inverse spinel Zn2SnO4 (space group P4122), substitutional In on the Sn site (In(Sn)) by DD-RSH-CAM (remark: a charge may not be stable; the host's gap may be too wide; this method missed its lab check) -> ε(0/-1) − E_v 1.90 eV, E_c − ε(0/-1) 2.88 eV
c-BP, substitutional Sc on the B site (Sc(B)) by HSE06 (remark: less sure for a partly filled d or f shell; a charge may not be stable) -> ε(+1/0) − E_v 0.47 eV, E_c − ε(+1/0) 1.49 eV
monoclinic ZrO2, Y–N complex (Y(Zr)–N(O)), most stable geometry for each charge state by DD-r2SCAN (remark: its two charges lie on unlike sites or axes; not checked against measurements) -> ε(+3/+1) − E_v 1.98 eV, shift per unit pressure of the (+3/+1) defect level measured from the valence band edge, E_T − E_V -10 meV/GPa, shift per unit pressure of the (+3/+1) trap depth measured from the conduction band edge, E_C − E_T 12 meV/GPa
zinc-blende SiGe (space group F-43m), vacancy of Ge next to a vacancy of Ge, an ordered alloy, net spin 1 μB at charge -1 and 0 μB at charge -2 by HISS (remark: the same atoms are lower as another defect; this method missed its lab check) -> ε(-1/-2) − E_v 0.87 eV, E_c − ε(-1/-2) 0.48 eV
cubic BAs, substitutional Ir on the B site (Ir(B)) by HSE06 (remark: spin-orbit coupling matters here, and is left out; less sure for a partly filled d or f shell; a charge may not be stable) -> ε(+2/+1) − E_v 0.07 eV, E_c − ε(+2/+1) 1.76 eV
ScAl7N8 (space group Cm), interstitial W, an ordered alloy by r2SCAN with HSE06 band edges (remark: a lower state may be missing; spin-orbit coupling matters here, and is left out; less sure for a partly filled d or f shell; a charge may not be stable; the host's gap may be too narrow) -> ε(0/-1) − E_v 4.78 eV, E_c − ε(0/-1) 0.56 eV, ε(-1/-2) − E_v 4.79 eV, E_c − ε(-1/-2) 0.55 eV
monoclinic HfO2, Sn–Sn complex (Sn(Hf)–Sn(Hf)), most stable geometry for each charge state by r2SCAN (remark: its two charges lie on unlike sites or axes; not checked against measurements) -> ε(0/-2) − E_v 3.75 eV, shift per unit pressure of the (0/-2) defect level measured from the valence band edge, E_T − E_V 54 meV/GPa, shift per unit pressure of the (0/-2) trap depth measured from the conduction band edge, E_C − E_T -48 meV/GPa
Si, Na–Pt complex (Na(i)–Pt(Si)), most stable geometry for each charge state by HSE06 (remark: the spin is unsure) -> ε(0/-1) − E_v 0.89 eV, shift per unit pressure of the (0/-1) defect level measured from the valence band edge, E_T − E_V -3 meV/GPa, shift per unit pressure of the (0/-1) trap depth measured from the conduction band edge, E_C − E_T -14 meV/GPa
cubic La2O3 (space group Ia-3), interstitial Pt by DD-RSH-CAM (remark: a lower state may be missing; spin-orbit coupling matters here, and is left out; less sure for a partly filled d or f shell; r2SCAN misplaces the host's 4f levels; the host's gap may be too wide; this method missed its lab check) -> ε(+4/+2) − E_v 2.34 eV, E_c − ε(+4/+2) 3.88 eV, ε(+2/0) − E_v 3.08 eV, E_c − ε(+2/0) 3.13 eV
Al7BN8 (space group Cm), Mo at an interstitial site (Mo(i)), alloy with an ordered atomic arrangement by G₀W₀@r2SCAN + r2SCAN relaxation energies (remark: a lower state may be missing; less sure for a partly filled d or f shell; an unsure finite-size correction; the host's gap may be too narrow; not converged with the cell's size; not checked against measurements) -> ε(+5/+3) − E_v 1.23 eV
alpha-AlF3, substitutional Ca on the Al site (Ca(Al)) by r2SCAN with HSE06 band edges + a polaron self-interaction correction (remark: the host's gap may be too narrow; this method missed its lab check) -> ε(0/-1) − E_v 3.06 eV, E_c − ε(0/-1) 7.46 eV
Ni interstitial in a-TiSi2O6, ensemble mean over amorphous models, lowest-energy site in each by HSE06 on r2SCAN geometries (remark: not checked against measurements; a learned potential made the glass) -> ε(+2/+1) − E_v 2.84 eV
rutile SnO2 (space group P42/mnm), substitutional Mn on the Sn site (Mn(Sn)), total magnetization (μB): 3 for q = 0, 4 for q = -1 by r2SCAN (remark: one charge would lose its carrier to a band; this method missed its lab check) -> ε(0/-1) − E_v 2.14 eV, E_c − ε(0/-1) -0.36 eV
HfZrO4 (hafnium zirconium oxide) (space group P21), Fe at an interstitial site (Fe(i)), alloy with an ordered atomic arrangement by G₀W₀@r2SCAN + r2SCAN relaxation energies (remark: a lower state may be missing; less sure for a partly filled d or f shell; the host's gap may be too narrow; not converged with the cell's size; not checked against measurements) -> ε(+3/+2) − E_v 2.29 eV, ε(-1/-2) − E_v 5.05 eV
Cl on N's site beside Cl on N's site in free-standing monolayer h-BN by r2SCAN+rVV10 (remark: the same atoms are lower as another defect; an unsure charge correction; such values missed their lab check) -> ε(+2/+1) − E_v -0.92 eV, CTL (+2/+1) w.r.t. vacuum -6.96 eV, ε(-1/-2) − E_v 5.84 eV, CTL (-1/-2) w.r.t. vacuum -0.20 eV
cubic Sc2O3 (space group Ia-3), interstitial Ag by DD-RSH-CAM (remark: a lower state may be missing; less sure for a partly filled d or f shell; the host's gap may be too wide; this method missed its lab check) -> ε(+3/+2) − E_v 1.29 eV, E_c − ε(+3/+2) 5.99 eV, ε(+2/+1) − E_v 1.62 eV, E_c − ε(+2/+1) 5.66 eV
Si2CN4 (space group Aea2), Ta at an interstitial site (Ta(i)) by HSE06 (remark: a lower state may be missing; spin-orbit coupling matters here, and is left out; less sure for a partly filled d or f shell; a charge may not be stable; the carriers may be the host's own; the host's gap may be too narrow; this method missed its lab check) -> ε(+4/+3) − E_v 0.09 eV, E_c − ε(+4/+3) 5.69 eV
hafnon (HfSiO4), substitutional Sb on the Hf site (Sb(Hf)), total magnetization (μB): 1 for q = -4, 0 for q = -5 by r2SCAN (remark: one charge is never the lowest (negative U); it has rearranged away from the named sites; an unsure charge correction; this method missed its lab check) -> ε(-4/-5) − E_v 5.64 eV, E_c − ε(-4/-5) 0.36 eV
Si adsorbed on free-standing monolayer 1T-PtSe2 by HSE06 (remark: the same atoms are lower as another defect; such values missed their lab check) -> ε(0/-1) − E_v 1.37 eV, E_c − ε(0/-1) 0.61 eV, CTL (0/-1) w.r.t. vacuum -4.76 eV
GaAl3P4 (gallium aluminum phosphide) (space group P-43m), substitutional Rh on the Al site (Rh(Al)), alloy with an ordered atomic arrangement by G₀W₀@r2SCAN + r2SCAN relaxation energies (remark: less sure for a partly filled d or f shell; not converged with the cell's size; not checked against measurements) -> ε(+2/+1) − E_v 0.35 eV
α-quartz SiO2 (space group P3221), Ga on Si's site next to Ga on Si's site, in its lowest form at each charge by HSE06 (remark: the pair may not be bound; not checked against measurements) -> ε(-1/-2) − E_v 3.38 eV, shift per unit pressure of the (-1/-2) defect level measured from the valence band edge, E_T − E_V -12 meV/GPa, shift per unit pressure of the (-1/-2) trap depth measured from the conduction band edge, E_C − E_T 117 meV/GPa
sinoite (Si2N2O), substitutional F on the O site (F(O)), spin magnetic moments of 1 and 0 μB in charge states 0 and -1, respectively, metastable in charge state -1 by HISS (remark: one charge is never the lowest (negative U); this method missed its lab check) -> ε(0/-1) − E_v 5.22 eV, E_c − ε(0/-1) 2.21 eV
diamond (C), H–Si complex (H(i)–Si(C)), spin magnetic moments of 1 and 0 μB in charge states 0 and -1, respectively, metastable in charge state 0 by HSE06 (remark: the pair isn't bound at some charges) -> ε(0/-1) − E_v 3.32 eV, E_c − ε(0/-1) 1.98 eV
Pb2ZrTiO6 (lead zirconium titanium oxide) (space group R3m), substitutional Rh on the Pb site (Rh(Pb)), substitutional site 3a, coordination number 9 with O ligands, mean bond length at the site 2.77 Å by r2SCAN with HSE06 band edges (remark: less sure for a partly filled d or f shell; a charge may not be stable; the host's gap is unsure) -> ε(+1/0) − E_v 1.50 eV, E_c − ε(+1/0) 2.38 eV, ε(0/-1) − E_v 1.73 eV, E_c − ε(0/-1) 2.15 eV
cristobalite-like GeSe2 (space group I-42d), Ag at an interstitial site (Ag(i)) by HSE06 (remark: a lower state may be missing; less sure for a partly filled d or f shell; the host's gap may be too narrow; this method missed its lab check) -> ε(+1/-1) − E_v 1.98 eV, E_c − ε(+1/-1) 0.47 eV
MgO (magnesium oxide), O self-interstitial (O(i)), total magnetization (μB): 1 for q = -1, 0 for q = -2 by r2SCAN (remark: one charge is never the lowest (negative U); this method missed its lab check) -> ε(-1/-2) − E_v 4.10 eV, E_c − ε(-1/-2) 1.59 eV
single Au atom inserted into an amorphous SiCN:H network with 39 at.% H, ensemble mean over amorphous models, lowest-energy site in each by DD-PBE0 on r2SCAN geometries (remark: not checked against measurements; the glass is a bond-switching model; charge or spin leaves the guest in some cells; this method may prefer other sites; a charge between them is left out, as it didn't stay on the guest) -> ε(+3/+1) − E_v 0.56 eV
an extra Rh atom in amorphous La2O3, mean over cells' lowest sites by PBEsol on r2SCAN geometries (remark: not checked against measurements; a learned potential made the glass) -> ε(+3/+2) − E_v 0.65 eV, ε(+2/+1) − E_v 0.95 eV, ε(+1/-1) − E_v 2.02 eV
InAl3P4 (indium aluminum phosphide) (space group P-43m), substitutional Nb on the Al site (Nb(Al)), alloy with an ordered atomic arrangement by G₀W₀@r2SCAN + r2SCAN relaxation energies (remark: less sure for a partly filled d or f shell; the host's gap may be too narrow; not converged with the cell's size; not checked against measurements) -> ε(+2/+1) − E_v 0.58 eV
C-type Dy2O3, Pt at an interstitial site (Pt(i)) by DD-RSH-CAM (remark: a lower state may be missing; spin-orbit coupling matters here, and is left out; less sure for a partly filled d or f shell; the host's gap may be too wide; this method missed its lab check) -> ε(+2/0) − E_v 3.40 eV, E_c − ε(+2/0) 3.32 eV, ε(0/-2) − E_v 4.94 eV, E_c − ε(0/-2) 1.79 eV
GaP (gallium phosphide), substitutional Li on the Ga site (Li(Ga)), total magnetization (μB): 1 for q = -1, 0 for q = -2 by HISS (remark: this method missed its lab check) -> ε(-1/-2) − E_v 0.61 eV, E_c − ε(-1/-2) 1.93 eV
alpha-Al2O3 (space group R-3c), Y on Al's site next to Zr on Al's site, in its lowest form at each charge by r2SCAN (remark: its two charges lie on unlike sites or axes; not checked against measurements) -> ε(0/-1) − E_v 6.11 eV, shift per unit pressure of the (0/-1) defect level measured from the valence band edge, E_T − E_V 21 meV/GPa, shift per unit pressure of the (0/-1) trap depth measured from the conduction band edge, E_C − E_T 29 meV/GPa